Simulation summary

According to HSE06 (partly with r2SCAN force constants) + T-matrix and Boltzmann transport, a Gd_Ga center in beta-Ga2O3 (neutral defects on octahedrally coordinated Ga sites at 1×10²⁰ cm⁻³) (remark: the same calculation in r2SCAN missed its lab check; the longest shear waves are probably too slow) has a mean phonon-defect scattering rate τ⁻¹ at 1 THz from the mass perturbation VM alone of 0.14 ns⁻¹.
At the HSE06 (partly with r2SCAN force constants) + T-matrix and Boltzmann transport level, a Cu_Zn center in ZnO (defect conc. 1E20/cm3, q = +1, 2 unpaired e⁻, excl. free-carrier scattering) (remark: the same calculation in r2SCAN missed its lab check on dopants that give free carriers; leaves out scattering by the defect's spin or reorientation; the change in the bonds probably reaches beyond the atoms calculated; from a small supercell, whose images affect the defect strongly) shows a mean phonon-defect scattering rate τ⁻¹ at 1.5 THz from the mass perturbation VM alone of 0.00068 ns⁻¹, a mean phonon-defect scattering rate τ⁻¹ at 2 THz from the mass perturbation VM alone of 0.0025 ns⁻¹, a mean phonon-defect scattering rate τ⁻¹ at 3 THz from the mass perturbation VM alone of 0.034 ns⁻¹ and a mean phonon-defect scattering rate τ⁻¹ at 4 THz from the mass perturbation VM alone of 0.065 ns⁻¹.
According to r2SCAN + T-matrix and Boltzmann transport, Sr on Zn's site in ZnInGaO4 (R3m) (ordered model, neutral, 1e20 defects/cm³) (remark: this method missed its lab check; the real, disordered material conducts heat much less well) has a mean phonon-defect scattering rate τ⁻¹ at 0.5 THz from the mass perturbation VM alone of 0.00063 ns⁻¹, a mean phonon-defect scattering rate τ⁻¹ at 1 THz from the mass perturbation VM alone of 0.012 ns⁻¹, a mean phonon-defect scattering rate τ⁻¹ at 1.5 THz from the mass perturbation VM alone of 0.077 ns⁻¹, a mean phonon-defect scattering rate τ⁻¹ at 2 THz from the mass perturbation VM alone of 0.36 ns⁻¹, a mean phonon-defect scattering rate τ⁻¹ at 3 THz from the mass perturbation VM alone of 4.9 ns⁻¹ and a mean phonon-defect scattering rate τ⁻¹ at 4 THz from the mass perturbation VM alone of 13 ns⁻¹.
At the r2SCAN + T-matrix and Boltzmann transport level, a Fe_B center in zinc blende BN (defect conc. 1E20/cm3, q = -1, 4 unpaired e⁻, excl. free-carrier scattering) (remark: this method missed its lab check on dopants that give free carriers; leaves out scattering by the defect's spin or reorientation) shows a mean phonon-defect scattering rate τ⁻¹ at 3 THz from the mass perturbation VM alone of 0.34 ns⁻¹, a mean phonon-defect scattering rate τ⁻¹ at 4 THz from the mass perturbation VM alone of 1.3 ns⁻¹, a mean phonon-defect scattering rate τ⁻¹ at 6 THz from the mass perturbation VM alone of 12 ns⁻¹, a mean phonon-defect scattering rate τ⁻¹ at 8 THz from the mass perturbation VM alone of 120 ns⁻¹, a mean phonon-defect scattering rate τ⁻¹ at 12 THz from the mass perturbation VM alone of 160 ns⁻¹ and a mean phonon-defect scattering rate τ⁻¹ at 16 THz from the mass perturbation VM alone of 69 ns⁻¹.